Computed values

- LiNbO3-type ZnGeO3 (space group R3c): DFT (LDA) median optical transition energy 9.117 eV
- Sc2VAsO8 (space group Amm2): DFT-r2SCAN median optical transition energy 7.723 eV
- Rb2SnH5F (space group I4mm): HSE06+BSE median optical transition energy 6.411 eV
- Ti4Rh4AsP3 (space group P-43m): DFT-r2SCAN median optical transition energy 3.676 eV
- Sc2In2As3F3 (space group C2): DFT-r2SCAN median optical transition energy 3.041 eV
- SbOI (space group P4/nmm): r2SCAN+D4 median optical transition energy 4.604 eV
- Sc2AlNbO7 (space group C2/m), C2/m order with 0% unlike pairs: HSE12 median optical transition energy 10.12 eV
- Al2SeSCl2 (space group Pm), ε_[010] = -2.4%, uniaxial: G0W0+BSE median optical transition energy 8.602 eV
- CsPbI3 (space group Cmcm), +0.8% biaxial strain in the (001) plane: DFT-r2SCAN median optical transition energy 5.074 eV, ΔE vs. the undeformed cell 0.340 meV/atom, average in-plane normal stress (+ tensile, − compressive) 0.165 GPa
- K2Al2Se3S (space group Pm), in the Rb2Al2Se3S lattice: DFT-r2SCAN median optical transition energy 6.979 eV
- YGeTaO6 (space group P312), -1% (0001) biaxial strain: DFT-PBEsol median optical transition energy 8.570 eV, ΔE vs. the undeformed cell 2.865 meV/atom, average in-plane normal stress (+ tensile, − compressive) -3.533 GPa
- Cu2AlBS4 (space group Aem2): TASK median optical transition energy 7.124 eV
- MgZn6S7 (magnesium zinc sulfide) (space group R3m): DFT-r2SCAN median optical transition energy 6.889 eV
- MgGa2Te4 (magnesium gallium telluride) (space group P-42m): HSE06+BSE median optical transition energy 4.079 eV
- InBiSi2O7 (space group C2): DFT-r2SCAN median optical transition energy 9.369 eV
- MgTe (magnesium telluride) (space group P4_2/mnm): HSE06+BSE median optical transition energy 4.387 eV
- 8H-SiC (space group P63mc), +1.8% shear strain between [11-20] and [1-100]: TM median optical transition energy 7.346 eV
- cubic antiperovskite Ca3GeO (space group Pm-3m), biaxially strained by +3% in the (001) plane, cell otherwise fixed: DFT-HSE06 (remark: doubtful) median optical transition energy 3.386 eV
- perovskite YScO3, ε_[001] = -2%, uniaxial: DFT-r2SCAN median optical transition energy 8.941 eV, ΔE vs. the undeformed cell 3.621 meV/atom, uniaxial tensile stress (negative in compression) -4.454 GPa
- CsTaN2O8 (space group C2/m): TASK median optical transition energy 8.988 eV
- PbSe (lead selenide) (space group I4/mmm): rev-vdW-DF2 median optical transition energy 2.578 eV
- AlBiO3 (aluminum bismuth oxide) (space group C2/m): DFT-r2SCAN median optical transition energy 6.946 eV
- HfZr3O8 (space group I-42m), -0.75% biaxial strain in the (100) plane: DFT-r2SCAN median optical transition energy 8.918 eV, ΔE vs. the undeformed cell 1.920 meV/atom, average in-plane normal stress (+ tensile, − compressive) -3.280 GPa
- NaHSe (space group Ama2): N12 median optical transition energy 6.511 eV
- MgCd2Zn2O5 (magnesium cadmium zinc oxide) (space group I-4m2), -0.8% (001) biaxial strain: DFT-PBEsol median optical transition energy 3.991 eV, ΔE vs. the undeformed cell 0.455 meV/atom, average in-plane normal stress (+ tensile, − compressive) -0.620 GPa
- PbZrF6 (lead zirconium fluoride) (space group Cmme): HSE06+BSE median optical transition energy 7.716 eV
- CsAgCdS2 (space group I-4m2): rev-vdW-DF2 median optical transition energy 5.348 eV
- hexagonal WSi2 (space group P6_222), ε_[0001] = +2%, uniaxial: SCAN median optical transition energy 3.614 eV, ΔE vs. the undeformed cell 5.611 meV/atom, uniaxial tensile stress (negative in compression) 6.530 GPa